{"formula": "Al (111)/ThNi2 (0001) stack, lattice match 4", "xc": "r2SCAN+rVV10", "interface separation energy [J/m^2]": 4.29, "shortest interatomic distance across the interface [Å]": 2.29, "contact potential difference Φ(film) − Φ(substrate) [eV]": -0.745}
{"formula": "hexagonal GaN (0001)A/GaSe (0001) [P63/mmc] stack", "xc": "r2SCAN+rVV10", "interface separation energy [J/m^2]": 0.417, "shortest interatomic distance across the interface [Å]": 1.83, "interface dipole barrier [eV]": -0.255}